Computed values

With DFT (r2SCAN), we obtain for the (11-4) facet of MnS5Zn4 in Cm (terminated by MnS5Zn4 over MnS5Zn4) a γ_avg of 0.57 J/m2 and a mean direction-averaged surface stress (tensile positive) of 0.2 N/m.

Calculations on the (010) facet of Ag3AuF12 in P-1 (terminated by a half layer of F over 2 F and F and, on the other side, terminated by a half layer of F over Ag2F2) with DFT (r2SCAN) yield a γ_avg of 0.46 J/m2 and a mean direction-averaged surface stress (tensile positive) of 0.2 N/m.

With DFT (r2SCAN), we obtain for the (110) facet of tetragonal O5PV2 (terminated by V2O4 over OP and, on the other side, terminated by OP over V2O4) a γ_avg of 1.60 J/m2 and a mean direction-averaged surface stress (tensile positive) of 0.1 N/m.

With DFT (r2SCAN), we obtain for the (10-10) facet of CN3Zr6 in R3 (terminated by CN3Zr6 over CN3Zr6) a γ_avg of 2.30 J/m2 and a mean direction-averaged surface stress (tensile positive) of 0.2 N/m.

With DFT (r2SCAN), we obtain for the (10-11) facet of COZr6 in R32 (terminated by a half layer of Zr over C, Zr, Zr and Zr and, on the other side, terminated by a half layer of Zr over Zr and O) a γ_avg of 1.97 J/m2 and a mean direction-averaged surface stress (tensile positive) of 1.7 N/m.

Calculations on the (101) facet of Ni3P-type GeTa3 (terminated by Ta over Ta and Ta and, on the other side, terminated by Ge over Ge, Ta and Ta) with DFT (r2SCAN) yield a γ_avg of 2.55 J/m2 and a mean direction-averaged surface stress (tensile positive) of 3.4 N/m.

Calculations on the (001) facet of NiSn3Sr in I4mm (terminated by Sr over Sn and, on the other side, terminated by Ni over 2 Sn) with DFT (r2SCAN) yield a γ_avg of 0.79 J/m2 and a mean direction-averaged surface stress (tensile positive) of -0.4 N/m.

Calculations on the (110) facet of L12 AuCu3 (terminated by CuAu over 2 Cu and, on the other side, terminated by 2 Cu over CuAu) with DFT (r2SCAN) yield a γ_avg of 1.57 J/m2 and a mean direction-averaged surface stress (tensile positive) of 1.5 N/m.